Calculated properties

Crystal, Symmetry, Theory, DOS within ~0.2 eV of EF [states/eV per atom]
AuIr2La3Mg3, P-62m, HSE06, 0.574
Ta4Nb5Rh, P4/mmm, r2SCAN, 1.051